According to DFT (PBEsol), Al-doped rutile TiO2 with 2 Al replacing Ti and 1 O vacancy per 8 formula units (lowest-energy configuration found, (110) film coherently strained to MoO2, space group P1) (remark: not checked against measurements; the film keeps a shear from its dopants' order) has a film in-plane strain set through the basal cell parameter (positive in tension) of 6.54 % and an in-plane film strain due to the mismatch in c (positive if tensile) of -5.91 %.